DFT results

Task: estimate the DFT-r2SCAN result for P at the Σ11 (113)[1-10] symmetric tilt grain boundary of fcc Ir (most stable site, one solute atom per 0.86 nm²).
Answer: shortest P-Ir distance from the solute 2.38 Å, Bader charge of the P solute 0.17 e and Voronoi volume of the P solute 13.9 Å³